DFT results

* orthorhombic H₂CrO₂ (space group Cmc2₁, No. 36), sheet, 1L: HSEsol (remark: not the ground state) largest local spin magnetic moment μ_spin 3.008 μ_B
* monoclinic V₂NaO₄ (space group P2/m, No. 10): PBE largest local spin magnetic moment μ_spin 1.181 μ_B
* NiBr2 (space group R-3m), sheet, 1 layer: rVV10 largest local spin magnetic moment μ_spin 1.411 μ_B
* orthorhombic MnPBr(100) slab (space group Pca2₁, No. 29), thickness t = 11.7 Å: PBE (remark: not the ground state) largest local spin magnetic moment μ_spin 3.581 μ_B
* M-YTaO4 (space group C2/c), Zr substituting for Y, 1 in 4: LDA (remark: doubtful: differences from other cells or methods may come from unequal k-meshes, smearings or other settings) largest local spin magnetic moment μ_spin 0.032 μ_B
* trigonal AgScP₂S₆ (space group P-31c, No. 163), Ca_{Sc}, on 1 of 4 sublattice sites: PBE+D3(BJ) largest local spin magnetic moment μ_spin 0.191 μ_B
* rhombohedral SbFeO₃ (space group R3m, No. 160): PBEsol largest local spin magnetic moment μ_spin 3.654 μ_B
* molysite (FeCl₃) (space group R-3, No. 148): LDA (remark: not the ground state) largest local spin magnetic moment μ_spin 3.664 μ_B; vs experiment: ordered moment 4.3 μB (for Fe, 4.2 K)
* rhombohedral ReNa₂I₆ (space group R-3, No. 148), sheet, 1L: rev-vdW-DF2 largest local spin magnetic moment μ_spin 2.314 μ_B
* rhombohedral Bi₂MnTe₄ (space group R-3m, No. 166), sheet, 2-layer slab: LAK largest local spin magnetic moment μ_spin 4.323 μ_B
* CdCl2-type NiI2 (space group R-3m), sheet, 1 layer: rev-vdW-DF2 (remark: not the ground state) largest local spin magnetic moment μ_spin 1.211 μ_B
* monoclinic V₂InMnO₈ (space group C2/m, No. 12): r2SCAN (remark: doubtful: the run may have ended in a false, metastable or unconverged electronic or spin state) largest local spin magnetic moment μ_spin 2.227 μ_B
* monoclinic NbVSe₄(001) slab (space group P2₁/c, No. 14), thickness t = 11.5 Å: HSE06 largest local spin magnetic moment μ_spin 1.849 μ_B
* orthorhombic AuNa₂KO₂ (space group Pnnm, No. 58), neutral V_{K}, 24-atom simulation cell: RPBE largest local spin magnetic moment μ_spin 0.127 μ_B
* Ba3CdFe2O6 (space group C2/m): r2SCAN largest local spin magnetic moment μ_spin 3.444 μ_B
* cubic BaTiO3 (space group Pm-3m), neutral Ti vacancy, 35-atom cell: PBEsol largest local spin magnetic moment μ_spin 0.213 μ_B
* orthorhombic Fe₂Sr₃O₅(010) slab (space group Immm, No. 71), thickness t = 3.8 Å: HSE06 largest local spin magnetic moment μ_spin 3.186 μ_B
* wolframite WNiO₄(001) slab, thickness t = 4.9 Å: PBEsol (remark: not the ground state) largest local spin magnetic moment μ_spin 1.438 μ_B
* rhombohedral ordered AlP₀.₅As₀.₅ (space group R3m, No. 160), neutral V_{As}, 28-atom simulation cell: PBEsol largest local spin magnetic moment μ_spin 0.109 μ_B
* monoclinic Co₃Li₄OF₈ (space group Cm, No. 8): r2SCAN+rVV10 largest local spin magnetic moment μ_spin 2.622 μ_B
* Zn₂MnMgCl₈, sheet: r2SCAN+rVV10 largest local spin magnetic moment μ_spin 4.451 μ_B
* rhombohedral TiLuB₂O₆ (space group R-3, No. 148): SCAN largest local spin magnetic moment μ_spin 0.913 μ_B
* CuZn2As2O8 (space group P-1), (001) surface, 18.8 Å film: PBE+D3(BJ) largest local spin magnetic moment μ_spin 0.704 μ_B
* rhombohedral GeCrTe₃ (space group R-3, No. 148), sheet, 2-layer slab: LDA largest local spin magnetic moment μ_spin 2.839 μ_B, harmonic average of the effective mass of holes over crystal directions 0.212 m_e
* trigonal Ca₂AsCl (space group P3m1, No. 156), Cu_{Ca} (6-fold site), 1 in every 18, with +1.5% equibiaxial strain parallel to (0001) in the ordered crystal's frame: LDA+U largest local spin magnetic moment μ_spin 0.076 μ_B
* monoclinic NiCoBr₄ (space group C2/m, No. 12): PBEsol largest local spin magnetic moment μ_spin 2.383 μ_B
* CdMnCl4, sheet: PBE largest local spin magnetic moment μ_spin 4.337 μ_B
* rhombohedral BiTiLa₂O₆ (space group R3, No. 146): RPBE largest local spin magnetic moment μ_spin 0.514 μ_B
* PtCuNi (space group F-43m): rSCAN largest local spin magnetic moment μ_spin 0.779 μ_B
* cubic EuS(110) slab (space group Fm-3m, No. 225), thickness t = 12.1 Å: HSE03 largest local spin magnetic moment μ_spin 6.732 μ_B
* monoclinic Cu₂Na₂TeO₆ (space group C2/m, No. 12): PBEsol largest local spin magnetic moment μ_spin 0.543 μ_B
* cubic GaV₆Ge (space group Pm-3, No. 200): PBEsol largest local spin magnetic moment μ_spin 0.153 μ_B